detailed balance with unit sticking on r²SCAN+rVV10//rev-vdW-DF2 run on AlH2(iPr-amd) adsorbed on Al-terminated NiAl(100), iPr-amd: N,N'-diisopropylacetamidinate (remark: the same calculation in rev-vdW-DF2 missed its lab check on binding energies; some starts fell apart, so it may be short-lived) finished: log10 k_des (s⁻¹) at 200 °C = -14.7, log10 k_des (s⁻¹) at 300 °C = -8.5, log10 k_des (s⁻¹) at 400 °C = -4.2
r²SCAN+rVV10 run on amorphous SiOₓ with x = 1.75 (modelled as Si40O70), reaction Si-O + HBr → Si-Br + H-O of one molecule with one Si-O bond, at one 1.63 Å bond picked as typical, with the attacked Si bonded to 4 O, and the leaving O to 2 Si at an angle of 137° to the bond, with the molecule beside it, before it reacts (remark: the glass is a bond-switching model) finished: distance between the attacked Si and the leaving O = 1.63 Å, separation between the Si under attack and the incoming molecule's Br = 4.05 Å, interatomic distance between the reacting molecule's Br and the migrating H = 1.43 Å, interatomic distance between the departing O and the migrating H = 2.99 Å
a mean-field microkinetic model on RPBE//rev-vdW-DF2 (worse than guessing on published processes) run on thermal ALD of HfSi on Si-terminated HfSi(210) (axes b < c < a) from HfCpCl3, then SiH3CH3, doses: 10 Pa for 2 s then 100 Pa for 10 s, with 5 s purges (remark: this model missed its lab check; the model has no sink for the precursor's carbon, so any that stays limits growth; no growth of HfSi; that may be false, as this functional puts deposition too far uphill) finished: net growth per cycle of hafnium at a deposition temperature of 100 °C = 0.00 atoms/nm², net growth per cycle of silicon at a deposition temperature of 100 °C = 0.00 atoms/nm², net growth per cycle of hafnium at a deposition temperature of 200 °C = 0.00 atoms/nm², net growth per cycle of silicon at a deposition temperature of 200 °C = 0.00 atoms/nm²
DD-r²SCAN run on wurtzite aluminum nitride (No. 186), substitutional phosphorus impurity at the nitrogen site (P_N), net spin 0 μB at charge +4 and 1 μB at charge +3 (remark: it has rearranged away from the named sites; the same atoms are lower as another defect; a lower electronic state was found; an unsure charge correction; such values missed their lab check) finished: vertical optical emission energy, conduction band to defect, charge +4 before capture = 3.43 eV, Franck-Condon photoionization energy for hole release from charge +4 = 3.22 eV
LAK on r²SCAN geometries run on amorphous gallium zinc oxide with an atomic Ga:Zn ratio of 1:5, Zn atom (bonded to 4 O; to 3 O without the defect; 3.34 Å from the defect) at interstitial H (charge +1; as a hydroxyl; nearest metals Zn at 2.4 Å, Zn at 2.4 Å, Zn at 2.5 Å, Zn at 2.5 Å and Zn at 2.7 Å) (remark: such values missed their lab check; a learned potential made the glass; the sign means little, as η is near 1) finished: ⁶⁷Zn quadrupole coupling C_Q (eQV_zz/h) = -35.4 MHz
HSE06 on r²SCAN geometries run on amorphous phase of In-Ga-Zn-O with 1:4:1 cation stoichiometry, O atom (bonded to 3 Ga at 1.85 to 2.16 Å), defect-free, quenched sample 5 (remark: such values missed their lab check; a learned potential made the glass) finished: ¹⁷O NMR quadrupolar coupling parameter C_Q = -6.28 MHz
HSE06 hybrid DFT run on θ-Al2O3 (C2/m), Si on Al's site next to Si on Al's site, charge +1, spin 1/2, on the Al site with 4 O at a mean 1.77 Å and the Al site with 4 O at a mean 1.77 Å, about Cs symmetry, nucleus: O with 3 Al at 1.75 to 1.86 Å, 3.1 Å from the atom with the most spin (remark: this charge is never the stable one) finished: p contribution to the site's PAW-sphere spin magnetisation = 0.014 electrons
HSE06 hybrid DFT run on Fe_ad on free-standing ML 2H-MoTe2 (remark: the same atoms are lower as another defect; such sites, shapes and spins missed their lab check) finished: net Bader charge of Fe in the 0 charge state = 0.41 e, nearest-neighbor Fe–Te distance in charge state -1 = 2.59 Å, perpendicular height of the Fe atom above the sheet's outermost atomic plane for q = -1 = 1.47 Å, net Bader charge of Fe in the -1 charge state = 0.41 e
DFT (PBEsol) run on Si interface diffusion at the Cu(111) ∥ TaN(0001) CSL interface (WC-type TaN, N termination), matched at 4:3 surface cells, rotated by 30°, TaN strained by -0.6% and -0.6% (remark: the same calculation in r2SCAN missed its lab check; an idealized interface) finished: solute segregation energy from the preferred site in bulk copper (negative for binding) = -0.52 eV
HSE06 on r²SCAN geometries run on Y-substituted cubic SrTiO3 (Pm-3m) ([Y] = 2.1×10²¹ cm⁻³, 12.5% of Sr sites), periodic array of neutral dopants, at the undoped r2SCAN lattice, no spin-orbit coupling (remark: this method missed its lab check; forms that distort the whole host were lower) finished: optical effective mass of the undoped host in the rigid-band approximation at the same electron concentration = 0.729 m_e, unscreened ħω_p (undoped host, rigid bands, same electron concentration) = 1.99 eV
HSE06 on r²SCAN+rVV10 geometries run on zinc blende AlN with Ca on 6.25% of the cation sites and compensating vacancies on 2.08% of the N sites, stress-free, one quasi-random Al45Ca3N47 cell (remark: not checked against measurements) finished: VBM relative to wurtzite, aligned at the anions = 0.23 eV, LUMO level relative to the wurtzite phase's LUMO, aligned at the anions = -0.86 eV
r²SCAN+rVV10 run on bare W(110), N atom (in NH2; bonded to 2 H, and to 2 W of the surface) of the adsorbed product of the step NH3 → NH2* + H* (NH3 dissociates at a bond to H), coverage 0.88 per nm² (remark: the product may have lower forms) finished: min. N-H bond distance = 1.01 Å, longest N–H bond = 1.02 Å, d_min(N_ads–W_surf) = 2.16 Å, distance from N to the farthest surface W atom bonded to it = 2.17 Å, height relative to the topmost heavy atom of the surface before adsorption = 1.8 Å
r²SCAN+rVV10 run on bilayer of WSiGeN4 (N-Si-N-W-N-Ge-N from the bottom) on MoSi2N4 midway between AbBcBbA BcCaCcB and AbBcBbA CaAbAaC stacking, sites lettered from the bottom, anions in capitals, strained to a common lattice (remark: not checked against measurements) finished: stacking energy relative to AbBcBbA BcCaCcB = 13.42 meV per unit cell, vertical distance between the nearest atomic planes of adjacent layers = 3.071 Å, potential step (top vacuum minus bottom vacuum) = -556.8 mV
r²SCAN ΔSCF on r²SCAN+rVV10 geometries run on hydroxylated m-HfO2(-111) surface with terminal OH, bridging OH and H2O coverages of 2.3, 2.3 and 2.3 nm⁻², F atom (bonded to Mo, and to Hf of the surface; accepting an H bond from O; F-Mo 2.01 Å, F-surface Hf 2.40 Å) of intact adsorbed MoF6, coverage 0.76 per nm² (remark: its lab check passed, but had no case like this; a bond of the surface opens) finished: BE(F 1s) relative to E_vac of the surface prior to adsorption (single-line experimental calibration) = 690.06 eV
HSE06 on r²SCAN geometries run on non-crystalline Ga2O3, Ga atom (neighbours O at 1.82, 1.85 and 1.87 Å; H at 1.54 Å; nearest metal Ga at 3.08 Å; 1.54 Å from the defect) at an O vacancy holding one H (charge +1; as H on metal; the missing O was bonded to 3 Ga; nearest metals Ga at 1.8 Å, Ga at 2.1 Å, Ga at 2.4 Å, Ga at 3.2 Å and Ga at 3.5 Å) (remark: such values missed their lab check; a learned potential made the glass) finished: C_Q(⁷¹Ga) = -23.4 MHz, EFG tensor asymmetry = 0.26
r²SCAN ΔSCF on r²SCAN+rVV10 geometries run on monoclinic ZrO2(-111) hydroxylated to 4.5 bridged OH groups/nm², N atom (in C4H12HfN2; bonded to 2 C and Hf; accepting an H bond from O) of the adsorbed product of the step O-H* + O-Hf(NMe2)3* → (O)2Hf(NMe2)2* + HNMe2 (earlier: Hf(NMe2)4 binds at O-H and loses NMe2 as HNMe2), coverage 0.75 per nm² (remark: not checked against measurements; the product may have lower forms) finished: core-level shift (CLS) of N 1s referenced to the N atom with 2 C and one Hf as nearest neighbors in an isolated Hf(NMe2)4 molecule = -0.61 eV, initial-state contribution to ΔCEBE(N 1s) w.r.t. N bonded to 2 C and Hf in an isolated Hf(NMe2)4 molecule = 0.41 eV, final-state contribution to the N 1s binding energy shift relative to N bonded to 2 C and Hf in gas-phase Hf(NMe2)4 = -1.02 eV